Formula	System	Method	Remark	Surface energy γ [J/m2]
(210) slab of antipolar orthorhombic ZrO2 (space group 61, Pbca)	long axis along a, Δμ_H2O = -1.5 eV relative to an isolated molecule's energy at 0 K, lowest-energy termination	r2SCAN+rVV10	this method missed its lab check	1.60